r2SCAN+rVV10 gives a surface Ru atom (bonded to O and 9 Ru, and to 2 C of the adsorbate; 0.9 Å below the adsorbate-free surface's top heavy atom; one of 2 alike) beside the adsorbed product of the step Ru(EtCp)2 → Ru(EtCp)* + EtCp* on (0001) face of ruthenium with 25% of its hcp hollows filled by oxygen in a 2×2 superstructure (adsorption density 0.99 nm⁻²) (remark: the product may have lower forms) a bond length Ru-O of 2.07 Å, a shortest bond length Ru-Ru of 2.68 Å, a longest bond length Ru-Ru of 2.82 Å, a shortest bond length Ru-C (to the adsorbate) of 2.22 Å and a longest bond length Ru-C (to the adsorbate) of 2.23 Å.